DFT results

Within DFT (PBE), ordered Cs1.5K0.5LiLaCl6 (P-4m2, No. 115) is found to have a ΔH_mix relative to Cs2LiLaCl6 (Fm-3m) and K2LiLaCl6 (Fm-3m) of 0.460 meV per atom.